ScAgGe in P-62m by optB86b-vdW -> mean density of states in a window of roughly ±0.4 eV centred on EF 0.259 states/eV per atom
Sb6S2Se4Te3 in P1, neutral S monovacancy (V_S) (site 1 of 2), 30 atoms/cell by GW (G₀W₀@r2SCAN) (remark: doubtful) -> calculated widest gap in the density of states around EF 0.405 eV, calculated HOMO-LUMO gap 0.405 eV
CaMg5Cu2 in Immm by PBEsol (remark: without LO-TO splitting) -> top zone-centre optical mode 286 cm^-1
In7GaSe8, neutral Se monovacancy (V_Se) (site 1 of 4) in a sheet, 32 atoms/cell by r2SCAN+D3(BJ)-ATM (remark: doubtful) -> valence band maximum below the vacuum level 5.53 eV
NbV5Mo2 in I4/mmm, neutral Nb monovacancy (v_Nb), 32 atoms/cell by r2SCAN -> mean density of states in a window of roughly ±0.4 eV centred on EF 1.262 states/eV per atom
CaFeGaO4 in Cmcm, neutral Li at an interstitial site (Li_i), 28 atoms/cell by DSH (remark: doubtful) -> calculated widest gap in the density of states around EF 2.968 eV
InGa3S6 in P1 by PET-OMat-S+D3(BJ) (machine-learned potential) -> G_VRH 23.13 GPa, VRH Young's modulus 57.22 GPa, frequency of the highest optical mode at Γ in the computed cell 394.7 cm^-1, Poisson's ratio νH in the Hill approximation 0.237, longitudinal wave velocity of the polycrystalline aggregate 4.172 km/s, S-wave velocity of the polycrystalline material 2.450 km/s
MgAg2SiS4(100) surface in I-42m, 11.0-Å-thick slab by r2SCAN+D3(BJ) -> valence band maximum below the vacuum level 6.50 eV
Ag3Al5(110) surface in P4/mmm, 6.1-Å-thick slab by r2SCAN -> E_surf 1.04 J/m²
AlN in F-43m, Ru on the Al site (Ru_Al), 12.5% Ru-doped by TASK -> net μ_spin per cell 1 Bohr magnetons, largest local magnetic moment (spin contribution) 0.689 Bohr magnetons
MgIn8Bi6 in R-3, neutral interstitial In (In_i), 30-atom supercell, referenced to the pure elements by r2SCAN+D4 -> formation enthalpy 0.15 eV
Cu5SnAs in P4/mmm, Ge substituting for As, 1 in 4 by HSE06 -> mean density of states in a window of roughly ±0.4 eV centred on EF 0.228 states/eV per atom